First-principles data

We ran DD-PBE0 on HSE06 geometries on the Zr-W pair (Zr_Hf–W_Hf) in monoclinic HfO2 (#14) (charge +1, spin 1/2, about C1 symmetry, nucleus: Hf with 7 O at 2.04 to 2.23 Å, 3.42 Å from the atom with the most spin) (remark: hardly checked against measurements for such a metal; the isotropic part lacks core polarization) and found that its A_iso(¹⁷⁷Hf) is 26.9 MHz and its dipolar ¹⁷⁷Hf hyperfine coupling constant T (A∥ = a_iso + 2T) is 1.04 MHz.